DFT results

Al4TeSeS2 (R3m, #160) / vdW-DF3-opt2 / atomic volume 24.8 A^3/atom
n = 2 Ruddlesden–Popper Ba<sub>3</sub>Hf<sub>2</sub>S<sub>7</sub> / DFT (PBEsol) / atomic volume 25.6 A^3/atom
orthorhombic Ti<sub>2</sub>CN (Pnnm), on the lattice of Zr2CN / r2SCAN meta-GGA / calculated band gap 0.00 eV
tetragonal calcium ruthenium oxide (CaRuO<sub>4</sub>) (I4<sub>1</sub>/a), -0.5% biaxial strain in the (001) plane / MACE-MPA-0 (machine-learned potential) / atomic volume 13.5 A^3/atom
cubic iron niobium fluoride (FeNbF<sub>6</sub>) (Fm-3m), +1% biaxial strain in the (001) plane / PET-OMat-S (machine-learned potential) (remark: without LO-TO splitting) / top zone-centre optical mode 613 cm⁻¹
tetragonal calcium gallium oxide (Ca<sub>3</sub>Ga<sub>2</sub>O<sub>6</sub>) (I4/mmm) / MS-PBEl / electron effective mass 0.35 m_e
cubic YTiAl<sub>4</sub> intermetallic (F-43m) / r2SCAN meta-GGA / ρ(300 K) 17.5 μΩ cm
Nb2RhNiCu2Al2 (P-4m2) / PET-OMat-S (machine-learned potential) / elastic tensor component C<sub>44</sub> 70.57 GPa / VRH Poisson's ratio 0.388 / longitudinal sound velocity v<sub>l</sub> (polycrystalline) 5.438 km s⁻¹ / aggregate shear-wave velocity V<sub>S</sub> 2.329 km s⁻¹ / elastic Debye temperature θ<sub>D</sub> 322.7 K
trigonal WTiSi<sub>3</sub>C<sub>5</sub> (P3m1), -1.6% uniaxial strain along [11-20] / r2SCAN meta-GGA (remark: doubtful: the cells may differ in a second way, such as a distortion that only some of them made, so their differences needn't come from the stated change) / mean density of states in a window of roughly ±0.2 eV centred on E<sub>F</sub> 0.229 states/eV per atom / E(ε) − E(0) 0.644 meV/atom / stress along the uniaxial loading direction (positive for tension) -4.266 GPa
GaAlPSb (P-4m2) / PET-OMAD-S (machine-learned potential) / atomic volume 24.2 A^3/atom
orthorhombic SiGe (Pmma), at 3 GPa / TASK / calculated direct gap E<sub>g</sub>,dir 1.026 eV
orthorhombic titanium nickel silicide (Ti<sub>2</sub>Ni<sub>2</sub>Si) (Immm) / HSE06 hybrid DFT / mean density of states in a window of roughly ±0.2 eV centred on E<sub>F</sub> 0.513 states/eV per atom